{"formula": "InGa2B2P5", "sg": "R3m, no. 160", "xc": "HSE12s", "mean electron effective mass [electron masses]": 0.32}
{"formula": "Sc2TiGeO7", "sg": "Cm, no. 8", "xc": "DFT-r2SCAN", "remark": "doubtful", "mean electron effective mass [electron masses]": 2.96}
{"formula": "In3SiCN3", "sg": "Pm, no. 6", "xc": "DFT-r2SCAN", "mean electron effective mass [electron masses]": 0.15}
{"formula": "HIrS2", "sg": "R3m", "xc": "TASK", "mean electron effective mass [electron masses]": 0.60}
{"formula": "NaBaAgSnTe2S2", "sg": "C2, no. 5", "xc": "TASK", "mean electron effective mass [electron masses]": 0.68}
{"formula": "scandium gallium copper oxide (Sc2GaCu3O6)", "sg": "C2/m, no. 12", "xc": "DFT-PBEsol", "remark": "doubtful: it relaxed to a cell whose proportions differ from the given one's by over 8%", "mean electron effective mass [electron masses]": 0.68}
{"formula": "sodium lithium magnesium telluride (NaLiMgTe2)", "sg": "I-4m2, no. 119", "xc": "DFT (LDA)", "mean electron effective mass [electron masses]": 0.17}
{"formula": "magnesium zinc oxide (Mg3Zn4O7)", "sg": "R3m, no. 160", "xc": "r²SCAN+D3(BJ)-ATM", "mean electron effective mass [electron masses]": 0.29}
{"formula": "potassium aluminum hydride (K2AlH5)", "sg": "P4/mmm, no. 123", "xc": "DFT (LDA)", "mean electron effective mass [electron masses]": 0.46}
{"formula": "magnesium gallium oxide (Mg2Ga2O5)", "sg": "R3m, no. 160", "xc": "r²SCAN+D3(BJ)", "mean electron effective mass [electron masses]": 0.29}
{"formula": "Ba6BiSb2Br3", "sg": "C2/m, no. 12", "xc": "rev-vdW-DF2", "remark": "doubtful", "mean electron effective mass [electron masses]": 0.40}
{"formula": "MgPb2Br5Cl", "sg": "Cm, no. 8", "xc": "PBEsol+D3(BJ)", "mean electron effective mass [electron masses]": 0.53}
{"formula": "potassium gallium chloride (K2GaCl5)", "sg": "I4mm, no. 107", "xc": "DFT-r2SCAN", "mean electron effective mass [electron masses]": 0.64}
{"formula": "InGa2BAs4", "sg": "Pmm2, no. 25", "xc": "DFT-r2SCAN", "remark": "doubtful", "mean electron effective mass [electron masses]": 0.06}
{"formula": "NaBa2TaO5", "sg": "Immm", "xc": "r²SCAN+D3(BJ)-ATM", "mean electron effective mass [electron masses]": 0.52}
{"formula": "AuLi2PSe4", "sg": "I-42m", "xc": "PBEsol+D4", "remark": "doubtful", "mean electron effective mass [electron masses]": 0.24}